Task: estimate the HSE06+MBD-FI (on r2SCAN+rVV10's structures) result for Cl6Cu2Tc (space group R-3, rhombohedral) (scheme: MBD-FI, parts: layers).
Answer: HSE06 exfoliation energy per unit area with many-body dispersion (MBD-FI) 13.0 meV/Å^2

Q: What does HSE06+MBD-FI (on r2SCAN+rVV10's structures) give for InSiTe3 (space group P-31m, trigonal) (scheme: MBD-FI, parts: layers)?
A: The HSE06 exfoliation energy per unit area with many-body dispersion (MBD-FI) is 14.3 meV/Å^2.

Task: estimate the HSE06+MBD-FI (on r2SCAN+rVV10's structures) result for SnO (space group Pmn21) (scheme: MBD-FI, parts: layers).
Answer: HSE06 exfoliation energy per unit area with many-body dispersion (MBD-FI) 24.7 meV/Å^2

Q: What does HSE06+MBD-FI (on r2SCAN+rVV10's structures) give for Cr2O8Pt (space group C2/m, monoclinic) (scheme: MBD-FI, parts: layers)?
A: The HSE06 exfoliation energy per unit area with many-body dispersion (MBD-FI) is 14.8 meV/Å^2.

Task: estimate the HSE06+MBD-FI (on r2SCAN+U+rVV10's structures) result for NiS2O6F2 (space group P-3) (scheme: MBD-FI, parts: layers).
Answer: HSE06 exfoliation energy per unit area with many-body dispersion (MBD-FI) 6.21 meV/Å^2

Task: estimate the HSE06+MBD-FI (on r2SCAN+rVV10's structures) result for AlAsO3 (space group R-3) (scheme: MBD-FI, parts: layers).
Answer: HSE06 exfoliation energy per unit area with many-body dispersion (MBD-FI) 9.7 meV/Å^2

Q: What does HSE06+MBD-FI (on r2SCAN+rVV10's structures) give for Se2Ta5 (space group I4/mmm, tetragonal) (scheme: MBD-FI, parts: layers)?
A: The HSE06 exfoliation energy per unit area with many-body dispersion (MBD-FI) is 40.1 meV/Å^2.

Q: What does HSE06+MBD-FI (on r2SCAN+rVV10's structures) give for CoGa2Se4 (space group P-3m1, trigonal) (scheme: MBD-FI, parts: layers)?
A: The HSE06 exfoliation energy per unit area with many-body dispersion (MBD-FI) is 13.19 meV/Å^2.

Q: What does HSE06+MBD-FI (on r2SCAN+U+rVV10's structures) give for rhombohedral CrCl3 (space group R-3) (scheme: MBD-FI, parts: layers)?
A: The HSE06 exfoliation energy per unit area with many-body dispersion (MBD-FI) is 9.6 meV/Å^2.

Task: estimate the HSE06+MBD-FI (on r2SCAN+rVV10's structures) result for SnGeSe2 (space group Pmc21) (scheme: MBD-FI, parts: layers).
Answer: HSE06 exfoliation energy per unit area with many-body dispersion (MBD-FI) 33.4 meV/Å^2

Q: What does HSE06+MBD-FI (on r2SCAN+rVV10's structures) give for CaSn2O3 (space group Pnma) (scheme: MBD-FI, parts: layers)?
A: The HSE06 exfoliation energy per unit area with many-body dispersion (MBD-FI) is 33.1 meV/Å^2.

Q: What does HSE06+MBD-FI (on r2SCAN+U+rVV10's structures) give for CoMnO4 (space group Pmc2_1, orthorhombic) (scheme: MBD-FI, parts: layers)?
A: The HSE06 exfoliation energy per unit area with many-body dispersion (MBD-FI) is 16.3 meV/Å^2.

Task: estimate the HSE06+MBD-FI (on r2SCAN+rVV10's structures) result for CrNbTe5 (space group P21/m) (scheme: MBD-FI, parts: layers).
Answer: HSE06 exfoliation energy per unit area with many-body dispersion (MBD-FI) 22.9 meV/Å^2